r2SCAN+rVV10 run on trigonal Cd₃I₅ (P3̄m1, no. 164), neutral cadmium vacancy defect (VCd) finished: ΔM_tot per vacancy = 0.00 Bohr magnetons
DFT (LDA) run on orthorhombic B₂Ni₄P (Pnma, no. 62) finished: calculated density = 7.68 g/cc, ΔE vs. competing phases = 79 meV per atom, total density of states (TDOS) at EF = 0.48 per eV per atom
DFT (r2SCAN) run on orthorhombic Au₆Hf₁₁N₆ (Cmcm, no. 63) finished: shear modulus of elasticity = 88 GPa, Young's modulus of elasticity = 229 GPa
DFT (r2SCAN) run on KMg12O10F5 (P4/mmm) finished: average volume per atom = 10.2 Å^3/atom
DFT (r2SCAN) run on rhombohedral CoRe₃Si₄(31̄2̄1) (R3, no. 146), no spin finished: surface energy σ = 2.47 J m⁻²
DFT (r2SCAN) run on PtAlSi (Cmce) finished: ΔHf = -0.72 eV atom⁻¹
DFT (r2SCAN) run on RbHf7Nb2N10 (P-6m2) finished: average volume per atom = 12.1 Å^3/atom
DFT (r2SCAN) run on orthorhombic Al₃InP₄ (Pmc2₁, no. 26) finished: calculated density = 3.06 g/cc, ΔE vs. competing phases = 5 meV per atom, E_coh = 3.99 eV atom⁻¹
DFT (r2SCAN) run on hexagonal MoN₈Ta₇ (P6̄m2, no. 187) finished: average volume per atom = 10.7 Å^3/atom
DFT (r2SCAN) run on monoclinic N₉Zr₇(102̄) (C2/m, no. 12) finished: surface energy σ = 1.73 J m⁻²
r2SCAN+rVV10 run on MnIn23As8Se23Br (Cm), (110) surface (remark: perhaps lowered by a distortion) finished: surface energy σ = 0.60 J m⁻²
DFT (r2SCAN) run on hexagonal Au₃BaPt₂(112̄1) (P6/mmm, no. 191) (remark: perhaps lowered by a distortion) finished: surface energy σ = 1.00 J m⁻²